Computed values

When Ge4La3Rh4 in Immm (r2SCAN structure, axes a < b < c) is calculated with LAK + Boltzmann transport with a constant relaxation time (remark: the same calculation in r2SCAN missed its lab check on Hall coefficients for a constant mean free path; so anisotropic that a polycrystal's value can lie far from the mean), the ordinary weak-field Hall coefficient at 295 K (negative if electron-like) (field along a) is 12.1 ×10⁻¹⁰ m³/C, the ordinary weak-field Hall coefficient at 295 K (negative if electron-like) (field along b) is 0.415 ×10⁻¹⁰ m³/C, the ordinary weak-field Hall coefficient at 295 K (negative if electron-like) (field along c) is -3.67 ×10⁻¹⁰ m³/C and the ordinary weak-field Hall coefficient at 295 K (negative if electron-like) (averaged over directions) is 2.93 ×10⁻¹⁰ m³/C.
When Li2Sn5 in P4/mbm (r2SCAN structure) is calculated with PBEsol + Boltzmann transport with a constant relaxation time (remark: the same calculation in r2SCAN missed its lab check on Hall coefficients for a constant mean free path; a component's sign depends on the scattering that is assumed), the ordinary weak-field Hall coefficient at 295 K (negative if electron-like) (field along a) is 0.161 ×10⁻¹⁰ m³/C, the ordinary weak-field Hall coefficient at 295 K (negative if electron-like) (field along c) is 0.590 ×10⁻¹⁰ m³/C and the ordinary weak-field Hall coefficient at 295 K (negative if electron-like) (averaged over directions) is 0.304 ×10⁻¹⁰ m³/C.
We ran PBEsol + Boltzmann transport with a constant mean free path on As6Cd2La3 in C2/m (r2SCAN structure, axes b < c < a) (remark: the same calculation in r2SCAN missed its lab check; the mean Hall coefficient's sign depends on the scattering that is assumed; so anisotropic that a polycrystal's value can lie far from the mean; numerically unsure, as it hardly conducts in one direction) and found that its ordinary weak-field Hall coefficient at 295 K (negative if electron-like) (averaged over directions) is -15.2 ×10⁻¹⁰ m³/C.